When an In atom (bonded to 6 O at 2.12 to 2.34 Å) in non-crystalline InGaZnO4 (pristine, quenched model 8) is calculated with r²SCAN with semicore states (remark: such values missed their lab check, which had only other elements; a learned potential made the glass), the ¹¹⁵In NMR quadrupolar coupling parameter C_Q is 153 MHz.